Computed values

| Formula | Space group | Case | Theory | Remark | Result | lab value |
|---|---|---|---|---|---|---|
| RbCs2Ge3I9 | No. 164 | in the Cs2RbSn3I9 lattice | HSE06@PBE | - | theoretical bandgap 1.52 eV | - |
| W3NbC4 | No. 44 | +1.5% (100) biaxial strain | MACE-MPA-0 (machine-learned potential) | - | volume per atom 10.8 Å³ per atom | - |
| NaSH | Pbcm | - | PET-OMAD-S+D3(BJ) (machine-learned potential) | - | volume per atom 15.4 Å³ per atom | - |
| MgCdZn2O4 | Pm | - | RPBE | - | volume per atom 13.8 Å³ per atom | - |
| Sn2CuAu | No. 164 | uniaxial strain ∥ [1-100]: -1.5% | PET-MAD-S 1.6 (machine-learned potential) | - | volume per atom 20.6 Å³ per atom | - |
| ReMoS6 | No. 83 | - | SevenNet-l3i5 (machine-learned potential) | - | formation energy -0.06 eV per atom | - |
| Sn2Ge2SSe3 | No. 166 | +0.8% (0001) biaxial strain | LDA | - | volume per atom 22.8 Å³ per atom | - |
| Ni5PdFeRe | No. 123 | - | r2SCAN+rVV10 | - | net magnetization 0.79 μB per atom | - |
| HfZrC2 | R-3m | +2.25% shear strain between [1-100] and [11-20] | PBEsol | - | DOS within ~0.2 eV of E_F 0.150 states/eV per atom; energy relative to the unstrained structure 3.611 meV per atom; shear stress component 4.091 GPa; Fermi-surface average of v_F 5.850 10⁵ m/s | - |
| YSi2NbO8 | No. 119 | - | MACE-MPA-0+D3(BJ) (machine-learned potential) | - | K_0 195 GPa | - |
| CoFe6Mn | No. 123 | - | TPSS | doubtful: it includes the strain energy of another functional's geometry | formation energy 0.01 eV per atom | - |
| anatase TiO2 | No. 141 | - | PBE | - | lowest optical-branch frequency at the BZ center (negative for an imaginary mode) 118.2 cm-1; mean high-frequency relative permittivity 6.715; orientationally averaged refractive index in the long-wavelength limit 2.591; birefringence Δn (n_e − n_o) -0.107 | electronic permittivity 6.25 (anatase, single crystal, from square of refractive index), refractive index 2.554 (anatase, at 589 nm), size of the birefringence 0.073 (anatase, at 589 nm) |
| Y2Fe2O3S3 | P-4m2 | - | PBE | - | DOS within ~0.2 eV of E_F 0.650 states/eV per atom; degree of spin polarisation around E_F -60.80 %; largest single-site spin moment (m_max) 1.722 μ_B | - |
| MoTaSe4 | No. 187 | +1.2% (0001) biaxial strain | LDA | - | volume per atom 20.5 Å³ per atom | - |
| ZrSeTe | P3m1 | - | PBE+D3(BJ) | - | DOS within ~0.2 eV of E_F 0.255 states/eV per atom; Fermi-surface average of v_F 4.216 10⁵ m/s; Voigt–Reuss–Hill shear modulus 23.74 GPa; Young's modulus E in the Hill approximation 57.20 GPa; elastic tensor component C11 81.90 GPa; elastic tensor component C12 16.22 GPa | - |
| W3Ta3N4 | No. 99 | uniaxial strain ∥ [110]: -1% | r2SCAN | - | volume per atom 11.6 Å³ per atom | - |